Computed values

initially clean rutile TiO$_2$(110) with 0.9 adsorbed HCl molecules per nm², reaction HCl(g) → HCl(surface, split or whole), 1.15 nm² cell / RPBE//r2SCAN+rVV10 (remark: not checked against measurements; sensitive to the slab's thickness) / mean differential reaction energy over the range from zero to this coverage -0.71 eV
rearranged configuration of a-SiO$_2$ with surface OH after HF adsorption at 5.5 molecules/nm², reaction HF(g) → HF(surface, split or whole), 1.45 nm² cell / RPBE//r2SCAN+rVV10 (remark: not checked against measurements; a rebuilt layer, which a real surface needn't reach; one patch of a glass that a learned potential made) / mean differential reaction energy over the range from zero to this coverage -0.56 eV / average reaction energy from 4.1 per nm² to this coverage -0.13 eV